Relaxed structures from a DFT study of Ni substituting for Al at the coincidence interface of RhAl(110) with O-terminated α-quartz SiO2(0001)

They can include metastable forms and reference structures, such as a clean host or a free molecule. Learned potentials proposed many of the starting structures, and made any amorphous part.

A periodic cell (Al60NiO72Rh61Si30, net moment 2 μB), relaxed in r2SCAN with the first 38 atoms held:
224
Lattice="0 8.4245 0 -14.8926 0 0 0.5693 0.2004 23.4122" pbc="T T T"
Al -10.177 3.389 0.026
Al -4.3 7.672 0.021
Rh -2.67 1.131 0.125
Al -13.15 7.569 0.123
Rh -14.691 1.071 0.217
Rh -8.863 1.084 0.192
Rh -11.723 1.167 0.22
Rh -5.828 1.233 0.186
Rh -11.788 5.259 0.218
Rh -14.634 5.407 0.199
Rh -8.808 5.444 0.193
Rh -5.75 5.397 0.224
Rh -2.781 5.425 0.198
Si -7.641 7.001 20.704
Si -2.621 7.114 20.727
Si -10.2 2.523 20.787
Si -0.187 2.791 20.788
Si -5.125 2.963 20.756
Si -12.622 6.789 20.821
O -1.437 8.027 21.31
O -3.936 3.695 21.536
O -11.61 2.44 21.59
O -14.025 6.661 21.62
O -8.972 6.839 21.62
O -6.437 7.47 21.654
O -1.427 2.673 21.831
O -6.325 2.757 21.832
O -9.073 2.814 21.922
O -14.063 3.468 21.922
O -3.625 6.866 21.979
O -11.574 7.216 22.04
Al -0.347 7.653 22.608
Al -12.498 3.417 22.828
Al -9.851 7.687 22.899
Al -3.614 3.521 23.243
Al -6.742 3.625 23.315
Al -0.682 3.595 23.274
Al -6.664 7.776 23.361
Al -1.287 1.238 2.147
Al -7.277 1.26 2.138
Al -4.254 1.267 2.087
Rh -2.768 3.339 2.112
Rh -14.692 3.363 2.13
Al -7.253 5.483 2.132
Al -1.296 5.47 2.12
Al -10.228 1.249 2.177
Al -13.205 1.259 2.175
Rh -11.71 3.345 2.187
Rh -8.719 3.375 2.16
Rh -5.757 3.371 2.157
Al -13.201 5.449 2.198
Al -10.233 5.477 2.171
Al -4.261 5.467 2.156
Rh -14.704 7.54 2.189
Rh -11.684 7.565 2.185
Rh -8.731 7.581 2.186
Rh -5.756 7.596 2.161
Rh -2.789 7.595 2.163
Al -13.205 3.359 4.224
Al -10.228 3.37 4.227
Al -7.233 3.375 4.226
Al -4.266 3.362 4.197
Al -1.282 3.361 4.188
Rh -2.776 5.466 4.243
Al -13.201 7.571 4.215
Al -7.255 7.586 4.221
Al -4.255 7.586 4.212
Al -1.299 7.569 4.23
Rh -14.692 1.247 4.257
Rh -11.708 1.26 4.29
Rh -8.733 1.283 4.281
Rh -5.756 1.267 4.254
Rh -2.778 1.268 4.25
Rh -14.698 5.471 4.272
Rh -11.708 5.477 4.287
Rh -8.727 5.477 4.278
Rh -5.756 5.489 4.266
Al -10.205 7.579 4.254
Rh -14.672 3.367 6.288
Rh -11.701 3.377 6.342
Rh -8.734 3.385 6.343
Rh -5.766 3.38 6.334
Rh -2.8 3.367 6.283
Rh -14.687 7.574 6.324
Rh -11.714 7.584 6.343
Rh -5.764 7.588 6.33
Rh -2.778 7.575 6.314
Al -13.198 1.257 6.382
Al -10.214 1.269 6.401
Al -7.239 1.268 6.388
Al -4.275 1.261 6.363
Al -1.284 1.286 6.39
Al -1.293 5.44 6.402
Al -13.207 5.475 6.395
Al -10.218 5.479 6.394
Al -7.242 5.487 6.394
Al -4.26 5.476 6.373
Rh -8.724 7.594 6.351
Rh -14.653 1.233 8.44
Rh -2.783 1.222 8.396
Rh -11.697 1.278 8.439
Rh -5.758 1.256 8.449
Ni -1.269 3.341 8.361
Al -13.235 3.364 8.421
Al -7.257 3.376 8.436
Al -4.261 3.36 8.406
Rh -8.725 5.505 8.447
Rh -2.79 5.467 8.415
Al -10.24 7.589 8.442
Al -4.317 7.572 8.431
Al -1.235 7.584 8.429
Rh -8.724 1.265 8.456
Al -10.219 3.377 8.479
Rh -11.707 5.465 8.459
Rh -5.76 5.496 8.47
Rh 0.204 5.472 8.456
Al -13.21 7.568 8.475
Al -7.219 7.604 8.519
Rh -2.813 3.434 10.339
Rh -11.772 3.281 10.397
Rh -8.717 3.342 10.394
Rh -5.747 3.303 10.393
Rh 0.143 3.401 10.36
Rh -8.782 7.536 10.403
Rh -2.742 7.494 10.352
Rh -11.74 7.551 10.396
Rh 0.179 7.466 10.502
Rh -5.694 7.601 10.55
Al -13.294 1.232 10.722
Al -4.099 1.237 10.688
Al -10.254 1.317 10.691
Rh -1.36 1.277 10.657
Al -7.257 5.567 10.659
Al -1.324 5.392 10.812
Al -13.207 5.456 10.762
Al -10.187 5.461 10.764
Al -7.184 1.264 10.903
Al -4.25 5.509 10.872
O -9.834 0.314 12.117
O -12.642 4.486 12.175
O -7.085 4.656 12.188
O -13.38 1.494 12.448
O -4.079 1.426 12.536
O -10.374 5.66 12.504
O -7.571 1.451 12.627
Al -3.973 3.263 12.631
Al -1.769 7.454 12.562
O -4.584 5.095 12.68
O -1.429 5.641 12.693
O -5.461 7.615 12.789
O -0.203 8.007 13.009
Si -8.752 0.591 13.317
Si -11.486 4.811 13.297
Si -6.054 4.812 13.405
Si -4.5 0.189 13.519
Si -13.955 0.564 13.61
O -2.549 3.371 13.58
O -10.76 3.499 13.913
Si -1.623 4.601 13.949
O -8.15 7.64 13.92
O -5.442 3.333 13.978
O -2.991 7.822 13.981
O -12.747 8.104 14.239
O -9.534 1.296 14.55
O -0.224 4.016 14.497
O -12.22 5.543 14.538
O -6.77 5.517 14.661
O 0.251 1.404 14.81
O -4.926 0.94 14.896
Si -10.288 2.583 15.148
O -2.306 5.52 15.103
Si -7.71 6.763 15.184
Si -12.646 6.891 15.296
Si -5.349 2.424 15.376
Si -0.173 2.765 15.534
Si -2.78 6.999 15.469
O -11.601 2.203 16.016
O -6.797 2.417 16.025
O -9.059 6.335 15.979
O -14.09 6.727 16.014
O -4.213 6.966 16.143
O -1.624 2.568 16.21
O -9.255 3.303 16.179
O -4.228 3.069 16.336
O -6.783 7.546 16.255
O -11.546 7.199 16.43
O -1.639 7.695 16.361
O -14.002 3.131 16.679
Si -7.913 3.018 17.03
Si -10.088 6.968 17.065
Si -0.263 7.224 17.113
Si -5.447 7.345 17.131
Si -12.518 2.809 17.195
Si -2.846 2.927 17.188
O -7.399 4.411 17.645
O -9.599 8.414 17.585
O -11.931 4.189 17.778
O -5.147 0.32 17.874
O 0.28 8.496 17.946
O -2.544 4.306 17.974
O -0.54 5.995 18.116
O -8.107 1.983 18.249
O -5.56 6.145 18.193
O -2.983 1.738 18.265
O -12.592 1.727 18.39
O -10.187 6.01 18.372
Si -8.856 0.683 18.834
Si -6.461 4.97 18.836
Si -4.045 0.755 18.981
Si -11.105 4.845 18.994
Si -1.425 4.94 18.957
Si -13.613 0.684 19.059
O -5.542 3.787 19.42
O -0.459 3.775 19.543
O -3.299 7.839 19.456
O -7.824 8.072 19.497
O -10.194 3.739 19.718
O -12.714 7.945 19.715
O -9.899 1.148 19.99
O -7.356 5.557 20.034
O -12.138 5.433 20.109
O 0.431 1.424 20.219
O -4.716 1.479 20.24
O -2.106 5.675 20.206

A periodic cell (Al60NiO72Rh61Si30, net moment 2 μB), relaxed in r2SCAN with the first 38 atoms held:
224
Lattice="0 8.4245 0 -14.8926 0 0 0.5693 0.2004 23.4122" pbc="T T T"
Al -10.177 3.389 0.026
Al -4.3 7.672 0.021
Rh -2.67 1.131 0.125
Al -13.15 7.569 0.123
Rh -14.691 1.071 0.217
Rh -8.863 1.084 0.192
Rh -11.723 1.167 0.22
Rh -5.828 1.233 0.186
Rh -11.788 5.259 0.218
Rh -14.634 5.407 0.199
Rh -8.808 5.444 0.193
Rh -5.75 5.397 0.224
Rh -2.781 5.425 0.198
Si -7.641 7.001 20.704
Si -2.621 7.114 20.727
Si -10.2 2.523 20.787
Si -0.187 2.791 20.788
Si -5.125 2.963 20.756
Si -12.622 6.789 20.821
O -1.437 8.027 21.31
O -3.936 3.695 21.536
O -11.61 2.44 21.59
O -14.025 6.661 21.62
O -8.972 6.839 21.62
O -6.437 7.47 21.654
O -1.427 2.673 21.831
O -6.325 2.757 21.832
O -9.073 2.814 21.922
O -14.063 3.468 21.922
O -3.625 6.866 21.979
O -11.574 7.216 22.04
Al -0.347 7.653 22.608
Al -12.498 3.417 22.828
Al -9.851 7.687 22.899
Al -3.614 3.521 23.243
Al -6.742 3.625 23.315
Al -0.682 3.595 23.274
Al -6.664 7.776 23.361
Al -1.287 1.24 2.147
Al -7.275 1.262 2.14
Al -4.255 1.27 2.085
Rh -2.769 3.341 2.111
Rh -14.691 3.366 2.131
Al -7.251 5.485 2.134
Al -1.297 5.472 2.12
Al -13.203 1.261 2.173
Al -10.225 1.25 2.178
Rh -11.706 3.347 2.185
Rh -8.717 3.376 2.16
Rh -5.756 3.373 2.156
Al -13.199 5.451 2.197
Al -10.229 5.479 2.171
Al -4.262 5.469 2.156
Rh -14.704 7.542 2.192
Rh -11.681 7.567 2.185
Rh -8.727 7.582 2.189
Rh -5.754 7.597 2.162
Rh -2.79 7.597 2.166
Rh -2.783 1.28 4.249
Al -13.199 3.362 4.22
Al -10.223 3.372 4.227
Al -7.228 3.377 4.231
Al -4.267 3.367 4.203
Al -1.284 3.365 4.187
Rh -2.778 5.461 4.243
Al -13.197 7.574 4.213
Al -7.249 7.589 4.229
Al -4.258 7.59 4.217
Al -1.3 7.573 4.227
Rh -14.688 1.256 4.256
Rh -11.705 1.263 4.288
Rh -8.729 1.287 4.283
Rh -5.753 1.275 4.252
Rh -14.695 5.47 4.276
Rh -11.704 5.479 4.285
Rh -8.723 5.478 4.281
Rh -5.753 5.488 4.266
Al -10.199 7.582 4.255
Rh -14.687 3.368 6.31
Rh -11.703 3.38 6.341
Rh -8.73 3.388 6.345
Rh -5.751 3.384 6.336
Rh -2.785 3.373 6.302
Rh -14.674 7.581 6.322
Rh -11.709 7.588 6.342
Rh -5.777 7.594 6.318
Rh -2.773 7.583 6.304
Al -4.284 1.242 6.387
Al -13.19 1.262 6.376
Al -10.209 1.273 6.401
Al -7.229 1.272 6.397
Al -1.29 1.258 6.353
Al -13.195 5.478 6.385
Al -10.211 5.482 6.394
Al -7.232 5.49 6.402
Al -4.267 5.511 6.403
Al -1.301 5.478 6.375
Rh -8.726 7.598 6.354
Rh -14.665 1.247 8.419
Rh -2.769 1.245 8.381
Rh -11.701 1.281 8.439
Al -1.288 3.346 8.376
Al -13.209 3.373 8.427
Al -7.25 3.379 8.438
Al -4.271 3.375 8.437
Rh -14.68 5.48 8.42
Rh -8.723 5.509 8.449
Rh -2.778 5.475 8.416
Al -10.232 7.593 8.441
Ni -4.313 7.578 8.416
Al -1.26 7.591 8.418
Rh -8.723 1.268 8.456
Rh -5.748 1.273 8.473
Al -10.21 3.38 8.483
Rh -11.705 5.467 8.457
Rh -5.756 5.485 8.49
Al -13.206 7.578 8.469
Al -7.178 7.608 8.521
Rh 0.124 3.401 10.34
Rh -2.765 7.483 10.337
Rh -11.77 3.278 10.402
Rh -8.709 3.34 10.399
Rh -5.75 3.301 10.426
Rh -2.787 3.412 10.372
Rh -11.739 7.55 10.389
Rh -8.776 7.542 10.399
Rh 0.185 7.443 10.476
Rh -5.675 7.598 10.554
Al -13.301 1.228 10.716
Al -4.11 1.215 10.671
Rh -1.353 1.236 10.662
Al -10.25 1.315 10.689
Al -7.254 5.58 10.655
Al -13.204 5.446 10.759
Al -1.328 5.409 10.806
Al -10.181 5.464 10.76
Al -7.182 1.248 10.91
Al -4.254 5.507 10.856
O -9.838 0.315 12.118
O -12.63 4.486 12.175
O -7.08 4.65 12.177
O -13.416 1.48 12.439
O -4.101 1.404 12.529
O -10.363 5.662 12.501
Al -1.777 7.457 12.545
O -7.572 1.445 12.634
Al -4.021 3.235 12.644
O -4.584 5.078 12.671
O -1.435 5.637 12.68
O -5.493 7.593 12.801
O -0.226 7.992 13.057
Si -8.759 0.59 13.32
Si -11.475 4.815 13.295
Si -6.057 4.817 13.401
Si -4.521 0.169 13.516
O -2.55 3.354 13.52
Si -13.97 0.556 13.618
O -10.749 3.502 13.91
Si -1.638 4.589 13.924
O -8.164 7.636 13.925
O -5.453 3.331 13.983
O -3.013 7.805 13.97
O -12.747 8.105 14.235
O -0.241 4.011 14.483
O -12.209 5.546 14.536
O -9.54 1.295 14.554
O -6.779 5.513 14.656
O 0.265 1.409 14.824
O -4.939 0.933 14.891
Si -10.293 2.585 15.15
O -2.342 5.491 15.079
Si -7.716 6.76 15.185
Si -12.643 6.893 15.293
Si -5.36 2.413 15.38
Si -0.178 2.771 15.532
Si -2.791 6.979 15.453
O -11.615 2.214 16.008
O -6.807 2.41 16.028
O -9.061 6.329 15.984
O -14.083 6.722 16.014
O -4.218 6.958 16.141
O -1.634 2.569 16.198
O -9.263 3.299 16.188
O -4.235 3.061 16.334
O -6.785 7.541 16.254
O -1.641 7.668 16.338
O -11.545 7.203 16.427
O -14.014 3.152 16.678
Si -7.92 3.017 17.035
Si -10.09 6.968 17.067
Si -0.267 7.213 17.104
Si -5.449 7.342 17.13
Si -12.531 2.813 17.191
Si -2.852 2.923 17.184
O -7.4 4.409 17.645
O -9.598 8.413 17.586
O -11.937 4.187 17.783
O -5.149 0.317 17.871
O 0.263 8.487 17.945
O -2.55 4.3 17.974
O -0.544 5.985 18.107
O -5.562 6.144 18.194
O -2.984 1.732 18.259
O -8.109 1.984 18.256
O -12.607 1.72 18.375
O -10.192 6.01 18.373
Si -8.858 0.682 18.836
Si -6.463 4.969 18.837
Si -4.046 0.753 18.979
Si -11.107 4.843 18.996
Si -1.429 4.936 18.954
Si -13.624 0.678 19.052
O -5.543 3.787 19.42
O -0.462 3.773 19.543
O -3.3 7.838 19.457
O -7.824 8.072 19.497
O -10.194 3.738 19.717
O -12.721 7.942 19.711
O -9.902 1.146 19.992
O -7.357 5.556 20.035
O -12.137 5.431 20.113
O 0.428 1.424 20.216
O -4.716 1.48 20.237
O -2.107 5.676 20.202

A periodic cell (Al60NiO72Rh61Si30, net moment 1.8 μB), relaxed in r2SCAN with the first 38 atoms held:
224
Lattice="0 8.4245 0 -14.8926 0 0 0.5693 0.2004 23.4122" pbc="T T T"
Al -10.177 3.389 0.026
Al -4.3 7.672 0.021
Rh -2.67 1.131 0.125
Al -13.15 7.569 0.123
Rh -14.691 1.071 0.217
Rh -8.863 1.084 0.192
Rh -11.723 1.167 0.22
Rh -5.828 1.233 0.186
Rh -11.788 5.259 0.218
Rh -14.634 5.407 0.199
Rh -8.808 5.444 0.193
Rh -5.75 5.397 0.224
Rh -2.781 5.425 0.198
Si -7.641 7.001 20.704
Si -2.621 7.114 20.727
Si -10.2 2.523 20.787
Si -0.187 2.791 20.788
Si -5.125 2.963 20.756
Si -12.622 6.789 20.821
O -1.437 8.027 21.31
O -3.936 3.695 21.536
O -11.61 2.44 21.59
O -14.025 6.661 21.62
O -8.972 6.839 21.62
O -6.437 7.47 21.654
O -1.427 2.673 21.831
O -6.325 2.757 21.832
O -9.073 2.814 21.922
O -14.063 3.468 21.922
O -3.625 6.866 21.979
O -11.574 7.216 22.04
Al -0.347 7.653 22.608
Al -12.498 3.417 22.828
Al -9.851 7.687 22.899
Al -3.614 3.521 23.243
Al -6.742 3.625 23.315
Al -0.682 3.595 23.274
Al -6.664 7.776 23.361
Al -1.287 1.24 2.146
Al -7.277 1.26 2.139
Al -4.257 1.268 2.087
Rh -2.77 3.34 2.112
Rh -14.69 3.365 2.13
Al -7.253 5.485 2.133
Al -1.296 5.471 2.119
Al -10.224 1.25 2.179
Al -13.202 1.26 2.173
Rh -11.705 3.347 2.187
Rh -8.717 3.375 2.16
Rh -5.758 3.371 2.156
Al -13.197 5.45 2.197
Al -10.229 5.479 2.172
Al -4.264 5.469 2.156
Rh -14.703 7.541 2.191
Rh -11.681 7.567 2.185
Rh -8.73 7.582 2.185
Rh -5.757 7.597 2.159
Rh -2.789 7.596 2.164
Al -13.199 3.361 4.22
Al -10.221 3.371 4.229
Al -7.232 3.376 4.231
Al -4.27 3.365 4.199
Al -1.281 3.363 4.184
Rh -2.777 5.464 4.244
Al -13.196 7.574 4.215
Al -7.254 7.588 4.227
Al -4.26 7.589 4.212
Al -1.3 7.572 4.226
Rh -14.688 1.254 4.257
Rh -11.705 1.263 4.29
Rh -8.728 1.281 4.281
Rh -5.757 1.265 4.253
Rh -2.781 1.274 4.251
Rh -14.695 5.469 4.275
Rh -11.704 5.48 4.286
Rh -8.723 5.483 4.278
Rh -5.758 5.496 4.264
Al -10.2 7.582 4.256
Rh -14.688 3.368 6.312
Rh -11.712 3.38 6.34
Rh -8.746 3.39 6.325
Rh -5.743 3.383 6.315
Rh -2.773 3.367 6.298
Rh -14.681 7.58 6.323
Rh -11.709 7.588 6.344
Rh -5.77 7.594 6.332
Rh -2.785 7.58 6.312
Al -13.191 1.26 6.378
Al -10.205 1.272 6.406
Al -7.238 1.301 6.426
Al -4.286 1.267 6.37
Al -1.288 1.255 6.354
Al -13.197 5.479 6.387
Al -10.209 5.483 6.398
Al -7.24 5.462 6.427
Al -4.27 5.479 6.371
Al -1.295 5.476 6.37
Rh -8.717 7.598 6.352
Rh -14.669 1.247 8.424
Rh -2.772 1.226 8.386
Rh -11.705 1.279 8.439
Al -1.289 3.345 8.378
Al -13.207 3.374 8.427
Ni -7.257 3.379 8.421
Al -4.285 3.373 8.411
Rh -14.686 5.483 8.426
Rh -2.781 5.48 8.394
Al -10.226 7.594 8.448
Al -4.334 7.577 8.437
Al -1.237 7.59 8.429
Rh -8.732 1.266 8.475
Rh -5.744 1.266 8.475
Al -10.2 3.38 8.467
Rh -11.712 5.471 8.457
Rh -8.73 5.508 8.461
Rh -5.746 5.499 8.483
Al -13.206 7.578 8.475
Al -7.22 7.608 8.53
Rh 0.126 3.4 10.34
Rh -2.747 7.479 10.349
Rh -11.769 3.284 10.398
Rh -8.729 3.34 10.386
Rh -5.706 3.306 10.396
Rh -2.792 3.426 10.355
Rh -8.783 7.531 10.418
Rh -11.741 7.55 10.396
Rh 0.181 7.447 10.497
Al -7.254 5.536 10.64
Rh -5.699 7.593 10.562
Al -13.294 1.237 10.716
Al -4.102 1.224 10.691
Al -10.251 1.319 10.691
Rh -1.354 1.252 10.666
Al -13.205 5.447 10.76
Al -1.325 5.398 10.818
Al -10.187 5.458 10.76
Al -7.177 1.285 10.893
Al -4.26 5.508 10.874
O -9.827 0.32 12.117
O -12.637 4.487 12.177
O -7.101 4.664 12.195
O -13.39 1.489 12.442
O -4.087 1.409 12.541
O -10.371 5.665 12.5
O -7.561 1.452 12.623
Al -4.029 3.244 12.641
Al -1.776 7.46 12.561
O -4.592 5.089 12.683
O -1.437 5.643 12.692
O -5.473 7.6 12.803
O -0.204 7.997 13.009
Si -8.744 0.598 13.315
Si -11.481 4.816 13.296
Si -6.067 4.821 13.407
Si -4.51 0.176 13.528
O -2.564 3.365 13.533
Si -13.96 0.56 13.607
O -10.752 3.504 13.91
Si -1.644 4.591 13.934
O -8.15 7.646 13.924
O -5.459 3.333 13.985
O -2.998 7.814 13.984
O -12.749 8.105 14.237
O -9.526 1.304 14.548
O -0.245 4.006 14.483
O -12.214 5.546 14.538
O -6.775 5.519 14.669
O 0.244 1.399 14.806
O -4.934 0.938 14.899
Si -10.287 2.587 15.147
O -2.334 5.497 15.094
Si -7.715 6.768 15.187
Si -12.647 6.893 15.295
Si -5.359 2.42 15.383
Si -0.182 2.761 15.526
Si -2.789 6.982 15.467
O -11.605 2.208 16.008
O -6.805 2.412 16.033
O -9.066 6.338 15.979
O -14.09 6.724 16.011
O -4.222 6.962 16.143
O -1.634 2.565 16.2
O -9.26 3.305 16.186
O -4.235 3.069 16.336
O -6.79 7.548 16.262
O -11.551 7.204 16.431
O -1.643 7.673 16.355
O -14.009 3.133 16.667
Si -7.92 3.019 17.037
Si -10.093 6.97 17.066
Si -0.265 7.216 17.11
Si -5.451 7.345 17.134
Si -12.526 2.808 17.187
Si -2.851 2.925 17.185
O -7.402 4.411 17.648
O -9.603 8.414 17.588
O -11.941 4.186 17.779
O -5.149 0.32 17.875
O 0.271 8.49 17.945
O -2.545 4.304 17.972
O -0.536 5.987 18.114
O -5.562 6.145 18.197
O -2.985 1.737 18.263
O -8.113 1.985 18.256
O -12.601 1.722 18.378
O -10.193 6.007 18.369
Si -8.859 0.682 18.837
Si -6.463 4.97 18.838
Si -4.045 0.755 18.981
Si -11.11 4.842 18.993
Si -1.426 4.938 18.956
Si -13.619 0.681 19.055
O -5.542 3.787 19.42
O -0.461 3.772 19.543
O -3.298 7.84 19.456
O -7.825 8.07 19.496
O -10.197 3.737 19.714
O -12.717 7.944 19.713
O -9.901 1.145 19.994
O -7.357 5.555 20.037
O -12.139 5.431 20.111
O 0.43 1.424 20.217
O -4.715 1.479 20.241
O -2.107 5.675 20.203

A periodic cell (Al60NiO72Rh61Si30, net moment 1.8 μB), relaxed in r2SCAN with the first 38 atoms held:
224
Lattice="0 8.4245 0 -14.8926 0 0 0.5693 0.2004 23.4122" pbc="T T T"
Al -10.177 3.389 0.026
Al -4.3 7.672 0.021
Rh -2.67 1.131 0.125
Al -13.15 7.569 0.123
Rh -14.691 1.071 0.217
Rh -8.863 1.084 0.192
Rh -11.723 1.167 0.22
Rh -5.828 1.233 0.186
Rh -11.788 5.259 0.218
Rh -14.634 5.407 0.199
Rh -8.808 5.444 0.193
Rh -5.75 5.397 0.224
Rh -2.781 5.425 0.198
Si -7.641 7.001 20.704
Si -2.621 7.114 20.727
Si -10.2 2.523 20.787
Si -0.187 2.791 20.788
Si -5.125 2.963 20.756
Si -12.622 6.789 20.821
O -1.437 8.027 21.31
O -3.936 3.695 21.536
O -11.61 2.44 21.59
O -14.025 6.661 21.62
O -8.972 6.839 21.62
O -6.437 7.47 21.654
O -1.427 2.673 21.831
O -6.325 2.757 21.832
O -9.073 2.814 21.922
O -14.063 3.468 21.922
O -3.625 6.866 21.979
O -11.574 7.216 22.04
Al -0.347 7.653 22.608
Al -12.498 3.417 22.828
Al -9.851 7.687 22.899
Al -3.614 3.521 23.243
Al -6.742 3.625 23.315
Al -0.682 3.595 23.274
Al -6.664 7.776 23.361
Al -1.287 1.24 2.147
Al -7.276 1.261 2.14
Al -4.255 1.269 2.085
Rh -2.77 3.34 2.112
Rh -14.692 3.365 2.131
Al -7.252 5.485 2.134
Al -1.296 5.471 2.121
Al -13.203 1.261 2.173
Al -10.225 1.251 2.178
Rh -11.706 3.348 2.186
Rh -8.716 3.376 2.162
Rh -5.756 3.371 2.157
Al -13.2 5.451 2.197
Al -10.23 5.479 2.171
Al -4.262 5.469 2.156
Rh -14.703 7.542 2.191
Rh -11.682 7.567 2.185
Rh -8.729 7.582 2.187
Rh -5.755 7.597 2.16
Rh -2.789 7.596 2.163
Rh -2.782 1.272 4.248
Al -13.201 3.362 4.221
Al -10.222 3.373 4.228
Al -7.228 3.377 4.233
Al -4.268 3.365 4.2
Al -1.283 3.364 4.188
Rh -2.778 5.467 4.243
Al -13.197 7.575 4.214
Al -7.251 7.589 4.223
Al -4.257 7.588 4.215
Al -1.301 7.572 4.226
Rh -14.688 1.254 4.257
Rh -11.705 1.265 4.289
Rh -8.729 1.286 4.283
Rh -5.753 1.266 4.252
Rh -14.696 5.47 4.277
Rh -11.705 5.48 4.286
Rh -8.724 5.48 4.28
Rh -5.753 5.495 4.265
Al -10.202 7.583 4.255
Rh -14.683 3.369 6.314
Rh -11.705 3.382 6.341
Rh -8.735 3.39 6.346
Rh -5.762 3.383 6.323
Rh -2.771 3.364 6.286
Rh -14.682 7.581 6.323
Rh -11.71 7.59 6.343
Rh -5.76 7.592 6.33
Rh -2.787 7.577 6.31
Al -13.193 1.262 6.379
Al -10.21 1.274 6.402
Al -7.23 1.274 6.394
Al -4.284 1.293 6.391
Al -1.291 1.255 6.354
Al -4.263 5.449 6.401
Al -13.197 5.48 6.387
Al -10.213 5.485 6.394
Al -7.232 5.489 6.399
Al -1.302 5.474 6.377
Rh -8.719 7.599 6.353
Rh -14.67 1.249 8.424
Rh -2.769 1.229 8.382
Rh -11.702 1.284 8.438
Al -1.312 3.346 8.37
Al -13.209 3.377 8.427
Al -7.224 3.381 8.432
Ni -4.263 3.374 8.43
Rh -14.683 5.489 8.425
Rh -8.723 5.512 8.447
Rh -2.777 5.475 8.416
Al -10.233 7.596 8.443
Al -4.323 7.579 8.435
Al -1.247 7.589 8.428
Rh -8.725 1.273 8.457
Rh -5.757 1.264 8.469
Al -10.212 3.385 8.48
Rh -11.708 5.475 8.457
Rh -5.755 5.5 8.482
Al -13.21 7.583 8.474
Al -7.21 7.613 8.521
Rh 0.121 3.409 10.332
Rh -11.766 3.286 10.399
Rh -8.705 3.348 10.389
Rh -5.729 3.327 10.418
Rh -2.785 3.426 10.374
Rh -8.778 7.545 10.404
Rh -2.747 7.493 10.355
Rh -11.74 7.555 10.393
Rh 0.183 7.456 10.497
Rh -5.698 7.603 10.561
Al -13.295 1.245 10.713
Al -4.115 1.243 10.671
Al -10.247 1.324 10.689
Rh -1.36 1.262 10.669
Al -7.256 5.573 10.656
Al -1.324 5.411 10.81
Al -13.206 5.45 10.76
Al -10.18 5.468 10.759
Al -7.167 1.279 10.91
Al -4.26 5.508 10.86
O -9.836 0.324 12.119
O -12.634 4.492 12.178
O -7.083 4.638 12.178
O -13.39 1.492 12.44
O -4.092 1.415 12.532
O -10.367 5.67 12.5
O -7.57 1.457 12.633
Al -4.03 3.246 12.643
Al -1.772 7.467 12.561
O -4.589 5.091 12.681
O -1.434 5.65 12.686
O -5.472 7.603 12.799
O -0.201 8 13.013
Si -8.755 0.599 13.318
Si -11.478 4.822 13.295
Si -6.063 4.818 13.403
Si -4.508 0.181 13.52
O -2.552 3.366 13.51
Si -13.958 0.565 13.607
O -10.749 3.511 13.912
Si -1.64 4.596 13.925
O -8.158 7.647 13.923
O -5.454 3.335 13.986
O -2.998 7.818 13.981
O -12.746 8.113 14.24
O -0.244 4.014 14.483
O -12.212 5.553 14.536
O -9.536 1.303 14.553
O -6.786 5.518 14.655
O 0.245 1.406 14.805
O -4.932 0.939 14.894
Si -10.291 2.591 15.149
O -2.343 5.495 15.083
Si -7.72 6.767 15.184
Si -12.645 6.898 15.295
Si -5.361 2.418 15.383
Si -0.184 2.767 15.525
Si -2.791 6.981 15.461
O -11.613 2.214 16.006
O -6.809 2.41 16.029
O -9.068 6.336 15.978
O -14.09 6.727 16.01
O -4.223 6.961 16.139
O -1.64 2.569 16.192
O -9.264 3.304 16.19
O -4.238 3.068 16.338
O -6.789 7.543 16.257
O -11.551 7.206 16.434
O -1.644 7.668 16.351
O -14.016 3.138 16.67
Si -7.921 3.018 17.036
Si -10.094 6.969 17.067
Si -0.266 7.214 17.108
Si -5.452 7.343 17.131
Si -12.532 2.811 17.188
Si -2.853 2.925 17.184
O -7.399 4.41 17.645
O -9.601 8.413 17.588
O -11.945 4.187 17.782
O -5.149 0.318 17.872
O 0.266 8.488 17.947
O -2.546 4.302 17.972
O -0.537 5.984 18.11
O -5.562 6.145 18.195
O -2.984 1.734 18.258
O -8.111 1.984 18.256
O -12.605 1.72 18.375
O -10.193 6.006 18.369
Si -8.858 0.682 18.837
Si -6.463 4.969 18.837
Si -4.045 0.754 18.979
Si -11.111 4.841 18.994
Si -1.427 4.937 18.955
Si -13.622 0.679 19.054
O -5.542 3.787 19.42
O -0.462 3.772 19.542
O -3.299 7.839 19.456
O -7.824 8.071 19.496
O -10.197 3.736 19.713
O -12.719 7.943 19.712
O -9.901 1.145 19.994
O -7.357 5.556 20.035
O -12.138 5.431 20.112
O 0.429 1.424 20.217
O -4.715 1.48 20.237
O -2.107 5.676 20.201
